Formula	Space group	System	Method	Remark	E$_{form}$ [eV]
Ta$_{2}$Pd$_{9}$Au	P4/mmm, #123	neutral antisite Pd on the Ta sublattice (Pd$_\text{Ta}$), 24-atom supercell, elemental reference states	r2SCAN	-	2.0
BaLaNO	Pmc2$_{1}$, #26	neutral La vacancy (V$_\text{La}$), 32-atom supercell, elemental reference states	HSE06	doubtful: it includes the strain energy of another functional's geometry	7.7
RhPtPdSn	Pmmm	neutral Sn-on-Rh antisite, 32-atom cell, from the pure elements	HSE06	doubtful: it includes the strain energy of another functional's geometry	-0.5
Sr2Au6AgZn	C2/m	neutral Sr vacancy, 30-atom cell, from the pure elements	PBEsol	-	3.5
La$_{2}$Ni$_{2}$Ga	Cmmm, #65	neutral Ni vacancy (V$_\text{Ni}$), 30-atom supercell, elemental reference states	r2SCAN	-	0.5
CdHgSeTe	P3m1	neutral Hg-on-Te antisite (next to 1 Cd and 3 Hg), 32-atom cell, from the pure elements	vdW-DF3-opt1	doubtful: it includes the strain energy of another functional's geometry	1.3
Sc$_{2}$NiAg	P4/mmm, #123	neutral antisite Ag on the Sc sublattice (Ag$_\text{Sc}$), 32-atom supercell, elemental reference states	r²SCAN+rVV10	-	0.6
Rb2KYF6	P21/c	neutral F vacancy (site 2 of 3), 40-atom cell, from the pure elements	SevenNet-0 (machine-learned potential)	-	4.3
Hf$_{5}$Ru$_{4}$Zn	P4/mmm, #123	neutral Zn vacancy (V$_\text{Zn}$), 40-atom supercell, elemental reference states	PBEsol	-	1.7
YRuPdSi$_{2}$	I-4m2, #119	neutral antisite Y on the Ru sublattice (Y$_\text{Ru}$), 25-atom supercell, elemental reference states	HSE06	doubtful: it includes the strain energy of another functional's geometry	1.8
YZn$_{2}$Al$_{2}$	I4/mmm, #139	neutral Ne in an interstitial position (Ne$_\text{i}$), 25-atom supercell, elemental reference states	r2SCAN	-	4.2
In$_{4}$S$_{3}$Se$_{3}$	Cm, #8	neutral In vacancy (V$_\text{In}$) (site 1 of 4), 30-atom supercell, elemental reference states	LDA	doubtful: it includes the strain energy of another functional's geometry	3.7
Ca$_{2}$MgCu$_{2}$	P-3m1, #164	neutral Ca vacancy (V$_\text{Ca}$), 30-atom supercell, elemental reference states	PBEsol	doubtful	1.8
Li$_{2}$ScMnSe$_{4}$	P2/m, #10	neutral Se vacancy (V$_\text{Se}$) (next to 3 Li, 2 Mn and 1 Sc), 32-atom supercell, elemental reference states	r²SCAN+rVV10	doubtful: it includes the strain energy of another functional's geometry	1.3
Hf2V3Co	R-3m	neutral N interstitial, 24-atom cell, from the pure elements	SevenNet-0 (machine-learned potential)	-	-2.2
TaMo$_{3}$Ge$_{4}$Si$_{4}$	Pm, #6	neutral Si vacancy (V$_\text{Si}$) (next to 2 Ge, 2 Mo, 2 Si and 2 Ta), 24-atom supercell, elemental reference states	PET-OMat-S (machine-learned potential)	-	2.3
NbBSe	R-3m, #166	neutral B vacancy (V$_\text{B}$), 24-atom supercell, elemental reference states	LAK	doubtful: it includes the strain energy of another functional's geometry	2.3
CoNi5Si6	Pmm2	neutral Si-on-Ni antisite (site 2 of 5), 48-atom cell, from the pure elements	SevenNet-0 (machine-learned potential)	-	2.1
Au$_{4}$Zn$_{3}$In	P4/mmm, #123	neutral Zn vacancy (V$_\text{Zn}$) (site 2 of 3), 32-atom supercell, elemental reference states	r2SCAN	-	0.4
Cu$_{2}$HfSe$_{3}$	P2$_{1}$/m, #11	neutral Se vacancy (V$_\text{Se}$) (next to 3 Cu and 1 Hf), 24-atom supercell, elemental reference states	vdW-DF-C09	doubtful: it includes the strain energy of another functional's geometry	3.1
InGa6Sb7	P1	neutral Ga vacancy (site 3 of 6), 28-atom cell, from the pure elements	PBEsol	doubtful	1.9
Ag$_{3}$SnSe$_{3}$	R-3, #148	neutral antisite Ag on the Sn sublattice (Ag$_\text{Sn}$), 28-atom supercell, elemental reference states	PBEsol	-	1.1
Ba3ScZr2O9	P-3m1	neutral O vacancy (next to 1 Sc and 1 Zr), 30-atom cell, from the pure elements	HSE06	doubtful: it includes the strain energy of another functional's geometry	-1.4
Zr$_{2}$PtPdCu$_{2}$In$_{2}$	P-4m2, #115	neutral antisite Zr on the Pt sublattice (Zr$_\text{Pt}$), 32-atom supercell, elemental reference states	r2SCAN	-	3.4